* Hf3Co2Pd2Si5 (#25): DFT-PBEsol electronic density of states near the Fermi level (within about 0.4 eV) 0.461 states/eV per atom
* NbSeS (#6): LAK electronic density of states near the Fermi level (within about 0.4 eV) 0.554 states/eV per atom
* 4Hb-TaS2 (P63/mmc), +0.5% biaxial strain in the (0001) plane: rev-vdW-DF2 electronic density of states near the Fermi level (within about 0.4 eV) 0.530 states/eV per atom, strain-induced change in total energy 0.681 meV atom⁻¹, average of the two in-plane principal stresses (tension taken as positive) 1.190 GPa
* InGa6N4Sb3 (#8): BEEF-vdW electronic density of states near the Fermi level (within about 0.4 eV) 0.236 states/eV per atom
* Sr2MnGa2O6 (#166), P = 5 GPa: DFT-PBEsol electronic density of states near the Fermi level (within about 0.4 eV) 0.075 states/eV per atom, spin polarisation in the vicinity of the Fermi level -63.10 %, largest on-site spin moment 2.826 μ_B
* Pb4Si7C (#156): r²SCAN+SOC electronic density of states near the Fermi level (within about 0.4 eV) 0.177 states/eV per atom
* FeBiO4 (#88), P = 3 GPa: DFT-PBEsol electronic density of states near the Fermi level (within about 0.4 eV) 0.414 states/eV per atom, spin polarisation in the vicinity of the Fermi level 52.71 %, largest on-site spin moment 2.166 μ_B
* VCrB2 (P-1): DFT-r2SCAN electronic density of states near the Fermi level (within about 0.4 eV) 0.494 states/eV per atom, relative energy vs. C2/m ordering -5.464 meV atom⁻¹
* Sn3Si3C8 (#160), P = 6 GPa: LAK electronic density of states near the Fermi level (within about 0.4 eV) 0.030 states/eV per atom
* ZrTi6Sn4 (R-3m), +1% biaxial strain in the (0001) plane: MS1 electronic density of states near the Fermi level (within about 0.4 eV) 1.005 states/eV per atom
* Pd10InHgSe2 (#139): OFR2 electronic density of states near the Fermi level (within about 0.4 eV) 0.371 states/eV per atom
* MoPd2 (#139): DFT-r2SCAN electronic density of states near the Fermi level (within about 0.4 eV) 0.728 states/eV per atom
* VMo2PtS8 (P2/m): rev-vdW-DF2 electronic density of states near the Fermi level (within about 0.4 eV) 0.506 states/eV per atom, spin polarisation in the vicinity of the Fermi level 31.72 %, largest on-site spin moment 1.097 μ_B
* Ge4SSe6Te (#156), with the lattice vectors of Pt4SSe6Te: BEEF-vdW electronic density of states near the Fermi level (within about 0.4 eV) 0.450 states/eV per atom
* Ag3TeSe4 (C2/m), C2/m order with 42% unlike pairs: DFT-r2SCAN electronic density of states near the Fermi level (within about 0.4 eV) 0.425 states/eV per atom
* InGa6N4As3 (#160), +0.5% isotropic strain within the (0001) plane: optPBE-vdW electronic density of states near the Fermi level (within about 0.4 eV) 0.106 states/eV per atom